the reaction CHCNH* → CHCN* + H* on Co/Si-terminated CoSi2(110) was studied in RPBE//rev-vdW-DF2 (remark: not checked against measurements), where its ΔrE for separately adsorbed species equals 0.16 eV. the gas-phase dissociation IrCp(CO)(thf) → IrCp(CO) + THF (thf: tetrahydrofuran) was studied in B2GP-PLYP-D3(BJ)//ωB97X-D3(BJ) (remark: not checked against measurements; a ground state's spin is unsure), where its bond dissociation energy at 0 K equals 1.39 eV. Within rev-vdW-DF2, the reaction AlH2(Me-amd)* → AlH2* + Me-amd* on Al-terminated Ni2Al3(10-11) (Me-amd: N,N'-dimethylacetamidinate) (remark: this method puts whole depositions too far uphill) is found to have a ΔrE for separately adsorbed species of 0.10 eV. A gain peak (mostly the Mo-O stretch of O bonded to Mo) in the infrared difference spectrum (after less before, reacting groups only, field normal to the surface, 20 cm-1 line width) of the step MoF6 → MoF5* + F* on clean monoclinic HfO2(-111) surface (slab model with a cell area of 1.3 nm²) was studied in r²SCAN+rVV10 (remark: such values missed their lab check in r2SCAN+rVV10; other bonds also changed, which the equation doesn't show; the product may have lower forms), where its harmonic frequency equals 1062 cm-1.